Computed values

| Compound | Space group | Case | Functional | Remark | Result |
|---|---|---|---|---|---|
| Si$_{2}$CGe | R3m | N incorporated on the C sublattice (site 2 of 2), 1 in 8 | DFT-LDA | doubtful: it includes the strain energy of another functional's geometry | substitutional energy -0.8 eV |
| fluorite-type NiSi$_{2}$ | - | neutral vacancy on the Ni sublattice, 24-atom cell, Si-rich | DFT (PBEsol) | - | formation enthalpy 1.1 eV |
| K3SO2 | P3 | - | SevenNet-l3i5 (machine-learned potential) | doubtful: the cell and its end members may not have kept one structure | excess enthalpy over a mechanical mixture of P$\bar{6}$2m KS and P$\bar{6}$2m KO -34.71 meV atom⁻¹ |
| BaZrAl$_{4}$Ge$_{4}$ | P2/m | In incorporated on the Ge sublattice (4-fold site), 25% In | DFT (PBE) | doubtful | cell length c 7.449 Å |